First-principles data

Calculations on a nearest-neighbor V_{Si}–H_{i} pair in diamond cubic Si (total spin moment of 0 μB in the +1 charge state and 1 μB in the 0 charge state) with DD-r2SCAN (remark: such values missed their lab check) yield a structural relaxation energy of the q = +1 state from the atomic positions of the q = 0 state of 0.14 eV, a Huang–Rhys factor in charge state +1, starting from the geometry of charge state 0 of 11, an effective phonon energy at charge +1, +1/0 configuration coordinate of 13 meV, a structural relaxation energy of the q = 0 state from the atomic positions of the q = +1 state of 0.11 eV, a Huang–Rhys factor in charge state 0, starting from the geometry of charge state +1 of 8.4 and an effective phonon energy at charge 0, +1/0 configuration coordinate of 13 meV.
With r²SCAN, we obtain for Zr on Si's site in β-Si3N4 (space group P63/m) (net spin 0 μB at charge 0 and 1 μB at charge -1) (remark: such values missed their lab check) a structural relaxation energy of the q = 0 state from the atomic positions of the q = -1 state of 0.93 eV, a Huang–Rhys factor in charge state 0, starting from the geometry of charge state -1 of 18, an effective phonon energy at charge 0, 0/-1 configuration coordinate of 43 meV, a structural relaxation energy of the q = -1 state from the atomic positions of the q = 0 state of 0.78 eV, a Huang–Rhys factor in charge state -1, starting from the geometry of charge state 0 of 16 and an effective phonon energy at charge -1, 0/-1 configuration coordinate of 40 meV.
With DD-r2SCAN, we obtain for interstitial H in monoclinic HfO2 (space group P21/c) (net spin 1 μB at charge 0 and 0 μB at charge -1) (remark: one charge is never the lowest (negative U); such values missed their lab check) a structural relaxation energy of the q = 0 state from the atomic positions of the q = -1 state of 1.76 eV, a Huang–Rhys factor in charge state 0, starting from the geometry of charge state -1 of 51, an effective phonon energy at charge 0, 0/-1 configuration coordinate of 31 meV, a structural relaxation energy of the q = -1 state from the atomic positions of the q = 0 state of 2.07 eV, a Huang–Rhys factor in charge state -1, starting from the geometry of charge state 0 of 49 and an effective phonon energy at charge -1, 0/-1 configuration coordinate of 40 meV.
With r²SCAN, we obtain for the Au_{i} defect in sapphire (Al2O3) (total spin moment of 1 μB in the +2 charge state and 0 μB in the +1 charge state) (remark: the same atoms are lower as another defect; it has rearranged away from the named sites; such values missed their lab check) a structural relaxation energy of the q = +2 state from the atomic positions of the q = +1 state of 1.22 eV, a Huang–Rhys factor in charge state +2, starting from the geometry of charge state +1 of 54, an effective phonon energy at charge +2, +2/+1 configuration coordinate of 17 meV, a structural relaxation energy of the q = +1 state from the atomic positions of the q = +2 state of 1.56 eV, a Huang–Rhys factor in charge state +1, starting from the geometry of charge state +2 of 71 and an effective phonon energy at charge +1, +2/+1 configuration coordinate of 17 meV.
With DD-r2SCAN, we obtain for the Fe_{Ga} defect in alpha-GaN (total spin moment of 5 μB in the 0 charge state and 4 μB in the -1 charge state) (remark: this level is far from its measurements; such values missed their lab check) a structural relaxation energy of the q = 0 state from the atomic positions of the q = -1 state of 0.57 eV, a Huang–Rhys factor in charge state 0, starting from the geometry of charge state -1 of 7.8, an effective phonon energy at charge 0, 0/-1 configuration coordinate of 68 meV, a structural relaxation energy of the q = -1 state from the atomic positions of the q = 0 state of 0.55 eV, a Huang–Rhys factor in charge state -1, starting from the geometry of charge state 0 of 7.8 and an effective phonon energy at charge -1, 0/-1 configuration coordinate of 64 meV.
Calculations on interstitial H next to interstitial O in alpha-quartz SiO2 (space group P3221) (net spin 0 μB at charge +1 and 1 μB at charge 0, in a metastable form at charge 0) with HISS (remark: a lower electronic state was found; such values missed their lab check) yield a structural relaxation energy of the q = +1 state from the atomic positions of the q = 0 state of 3.85 eV and a structural relaxation energy of the q = 0 state from the atomic positions of the q = +1 state of 5.76 eV.
Calculations on the W_{Zr} defect in monoclinic O2Zr (total spin moment of 2 μB in the 0 charge state and 3 μB in the -1 charge state) with DD-r2SCAN (remark: from an extrapolated curve; such values missed their lab check) yield a structural relaxation energy of the q = -1 state from the atomic positions of the q = 0 state of 1.33 eV and a Huang–Rhys factor in charge state -1, starting from the geometry of charge state 0 of 45.
With HSE, we obtain for a substitutional Tc impurity at the Ga site in monoclinic Ga2O3 (at the Ga site with 4 O neighbors (average distance 1.84 Å), spin moment 1 μB in the +3 charge state and 2 μB in the +2 charge state, with the +2 charge state in a metastable structure) (remark: such values missed their lab check) a structural relaxation energy of the q = +3 state from the atomic positions of the q = +2 state of 1.06 eV, a Huang–Rhys factor in charge state +3, starting from the geometry of charge state +2 of 24, an effective phonon energy at charge +3, +3/+2 configuration coordinate of 38 meV, a structural relaxation energy of the q = +2 state from the atomic positions of the q = +3 state of 1.14 eV, a Huang–Rhys factor in charge state +2, starting from the geometry of charge state +3 of 25 and an effective phonon energy at charge +2, +3/+2 configuration coordinate of 39 meV.
Calculations on the Ni_{Si} defect in zinc-blende CSi (total spin moment of 1 μB in the +1 charge state and 2 μB in the 0 charge state) with r²SCAN (remark: such values missed their lab check) yield a structural relaxation energy of the q = +1 state from the atomic positions of the q = 0 state of 0.22 eV and a structural relaxation energy of the q = 0 state from the atomic positions of the q = +1 state of 0.24 eV.
Calculations on P on O's site in InGaZnO4 (space group P2/m) (with its cations ordered, on the O site with 3 In + 1 Zn neighbours at a mean 2.12 Å, net spin 0 μB at charge +7 and 1 μB at charge +6, in a metastable form at charge +6) with r²SCAN (remark: it has rearranged away from the named sites; one charge is never the lowest (negative U); an unsure charge correction; such values missed their lab check) yield a structural relaxation energy of the q = +7 state from the atomic positions of the q = +6 state of 1.07 eV, a Huang–Rhys factor in charge state +7, starting from the geometry of charge state +6 of 51, an effective phonon energy at charge +7, +7/+6 configuration coordinate of 17 meV and an effective phonon energy at charge +6, +7/+6 configuration coordinate of 15 meV.
Calculations on the B_{i} defect in zinc-blende GeSi (space group F-43m) (ordered alloy, total magnetic moment 0 μB for q = +1 and 1 μB for q = 0, metastable configuration for q = 0) with r²SCAN (remark: one charge is never the lowest (negative U); such values missed their lab check) yield a structural relaxation energy of the q = +1 state from the atomic positions of the q = 0 state of 0.18 eV, a Huang–Rhys factor in charge state +1, starting from the geometry of charge state 0 of 8.5, an effective phonon energy at charge +1, +1/0 configuration coordinate of 21 meV, a structural relaxation energy of the q = 0 state from the atomic positions of the q = +1 state of 0.06 eV, a Huang–Rhys factor in charge state 0, starting from the geometry of charge state +1 of 3.7 and an effective phonon energy at charge 0, +1/0 configuration coordinate of 16 meV.
With HISS, we obtain for the C_{i} defect in wurtzite AlN (overall spin moment 0 μB when the defect charge is +2, 1 μB when it is +1, metastable arrangement when it is +2) (remark: such values missed their lab check) a structural relaxation energy of the q = +2 state from the atomic positions of the q = +1 state of 1.60 eV and a structural relaxation energy of the q = +1 state from the atomic positions of the q = +2 state of 1.60 eV.